Computed values

1. Ge2 In1 Pa2 [P4/mbm]: r2SCAN meta-GGA volume 22.6 Å³ per atom
2. MgCoN [Pnma]: a learned potential, on a structure that the potential relaxed and DFT didn't volume by a learned potential, on a structure that it relaxed and DFT didn't 10.75 Å³ per atom, formation energy by a learned potential, on a structure that it relaxed and DFT didn't -0.217 eV per atom, energy above rivals by a learned potential, on a structure that it relaxed and DFT didn't 289 meV per atom
3. F8 Sn1 V1 [Imm2]: HSE06 hybrid DFT calculated least direct gap 3.69 eV
4. C6 S1 Tl2 [P-3m1]: HSE06 hybrid DFT calculated band gap 0.00 eV
5. Na3 Se4 Ta1 [I-43m]: r2SCAN meta-GGA formation energy -1.16 eV per atom
6. Au1 Cd1 Sn1 [P-3m1]: r2SCAN meta-GGA formation energy -0.12 eV per atom
7. RbHgBi [P63/mmc]: HSE06 hybrid DFT net magnetic moment 0.00 μB per atom
8. F6 Hf1 Tl2 [P-3m1]: r2SCAN0 calculated band gap 7.07 eV
9. Fe1 Gd1 H12 N6 [P-1]: r2SCAN+rVV10 volume 7.6 Å³ per atom
10. palladium diarsenide [Pa-3], compare: elements: DFT-LDA calculated band gap in LDA 0.00 eV
11. Sc2VMoC4 [P-6m2]: r2SCAN meta-GGA density 5.44 g/cm³, energy above competing phases -34 meV/atom, cohesive energy 6.69 eV/atom, states at Fermi level 0.26 per eV per atom
12. Tl6SiAsO8 [P3]: the learned potential PET-MAD, at its own relaxed structure and not DFT's volume in a learned potential, at its own relaxed structure 19.79 Å³ per atom, formation energy in a learned potential, at its own relaxed structures -1.372 eV per atom, energy above rivals in a learned potential, at its own relaxed structures 59 meV per atom